Computed values

BaIrSiO6 (P312) by PBEsol+SOC -> electronic density of states near the Fermi level (within about 0.2 eV) 0.584 states/eV per atom, max. atomic spin moment m$_s$ 0.164 Bohr magnetons, magnitude of the largest atomic orbital magnetic moment 0.023 Bohr magnetons
Ti5Si (R32) by OFR2 -> electronic density of states near the Fermi level (within about 0.2 eV) 0.861 states/eV per atom
ordered Sr$_{0.5}$Ca$_{0.5}$O (No. 141), uniaxially strained by -1.5% along [110] by DFT (PBEsol) -> calculated energy gap 3.3 eV
Ta$_4$Ti (No. 166), -2.4% equibiaxial strain in (0001) by HISS -> V/N 17 Å^3/atom
half-Heusler IrNbGe by optB88-vdW -> G$_{Hill}$ 72.41 GPa, Hill Young's modulus E$_H$ 192.3 GPa, C11 260.9 GPa, C12 148.5 GPa, C44 85.80 GPa
Ga$_3$NiZrHf (No. 160) by DFT (PBEsol) -> V/N 16 Å^3/atom
AgPN$_2$ (No. 122), under 8 GPa pressure by DFT (PBEsol) -> calculated minimum direct band gap 2.804 eV
WFe4 (I4/mmm) by TM -> heat of formation 0.0 eV per atom
TaZr$_4$HfN$_6$ (No. 156) by DFT (r2SCAN) -> density 9.564 g cm⁻³, mean distance to the closest neighbouring atom 2.256 angstrom, a-axis length 3.135 angstrom, unit-cell parameter c 16.49 angstrom, Ta-site bond length averaged over the 6 nearest neighbours 2.229 angstrom
Ga4AlBN6 (R3), -2% uniaxial strain along [0001] by MACE-MPA-0 (machine-learned potential) -> strain energy 3.691 meV atom⁻¹, longitudinal stress in uniaxial tension (+) or compression (−) -5.729 GPa
ordered TiNiGe$_{0.5}$Si$_{0.5}$ (No. 160), in the unit cell of Ti$_2$Pt$_2$GeSi by DFT (r2SCAN) (remark: without LO-TO splitting) -> ω$_{max}$(Γ) 277 cm⁻¹
AlGa$_3$N$_3$Sb (No. 8) by r2SCAN+D4 -> V/N 14 Å^3/atom
RuMo$_3$ (No. 123), in the unit cell of Ta$_3$Ru by hybrid DFT (HSE06) -> electronic density of states near the Fermi level (within about 0.2 eV) 0.981 states/eV per atom, Fermi velocity averaged over the Fermi surface 3.756 10⁵ m/s
ZnNiSc$_2$Si$_2$ (No. 25) by PET-OMat-S (machine-learned potential) -> lowest ω$_{opt}$(Γ) (< 0 if imaginary) 112.6 cm⁻¹
hexagonal CoMnGe, uniaxially strained by -1.5% along [11$\bar{2}$0] by DFT (PBEsol) -> calculated energy gap 0.0 eV
AlKS$_2$ (No. 115) by GAM -> V/N 26 Å^3/atom
Ca2Pd3Si (R-3m) by MACE-MPA-0 (machine-learned potential) -> V/N 18 Å^3/atom
Pd$_3$Au (No. 139), in the unit cell of AuCu$_3$ by PBEsol+DMFT -> highest long-lived on-site d-electron moment in the paramagnetic (PM) phase 0.086 Bohr magnetons, maximum instantaneous local moment of a d shell 0.684 Bohr magnetons, m*/m$_{band}$ 1.134
NiMo (No. 51) by DFT-LDA (remark: without LO-TO splitting) -> ω$_{max}$(Γ) 265 cm⁻¹
Al4N3P (Cm) by PET-OMAD-S (machine-learned potential) -> Debye temperature (elastic) 690.2 K
CdAl4P4Se (R3m) by r2SCAN+D4 -> hole eff. mass (directional harmonic avg.) 0.475 m_e
antiperovskite PdFe$_3$N by DFT (r2SCAN) -> a-axis length 3.848 angstrom, density 8.389 g cm⁻³, mean distance to the closest neighbouring atom 2.084 angstrom [experiment: a = 3.866 Å (perovskite-like, M on 1a corner site)]
HgAu$_2$Pt (No. 35) by r2SCAN+D3(BJ) -> electronic density of states near the Fermi level (within about 0.4 eV) 0.305 states/eV per atom
Y3As2Bi (P-3m1) by DFT (PBEsol) -> B$_0$ 75 GPa
ordered In$_3$AsSe$_{1.5}$S$_{0.5}$ (No. 5) by DFT (PBEsol) -> average distance between S and its 6 nearest neighbours 2.821 angstrom, average distance between Se and its 6 nearest neighbours 2.887 angstrom
zinc-blende magnesium sulphide by PBEsol+D4 -> calculated energy gap 3.4 eV
CuAgLa$_2$ (No. 38) by MACE-MPA-0 (machine-learned potential) -> G$_{Hill}$ 11.15 GPa, Hill Young's modulus E$_H$ 30.78 GPa, Poisson's ratio (Voigt–Reuss–Hill average) 0.380, aggregate compressional wave velocity V$_P$ 2.893 km/s, speed of sound (shear waves, polycrystal) 1.274 km/s, Debye temperature (elastic) 142.5 K
Mo2RuNi (I4/mmm) by HISS+SOC -> electronic density of states near the Fermi level (within about 0.2 eV) 0.395 states/eV per atom, Fermi velocity averaged over the Fermi surface 8.396 10⁵ m/s
ordered Al$_{0.5}$Ga$_{0.5}$Sb$_{0.25}$As$_{0.75}$ (No. 25) by PET-OMat-S (machine-learned potential) -> heat of formation -0.3 eV per atom
Pt$_2$Co (No. 12) by HISS -> net spin moment 1.0 μB per atom
La2Ir2GeSi (P4mm) by PET-MAD-S 1.6 (machine-learned potential) -> V/N 22 Å^3/atom
W$_2$SO$_5$ (No. 99), +1.5% equibiaxial strain in (110) by PBE0 -> calculated energy gap 2.4 eV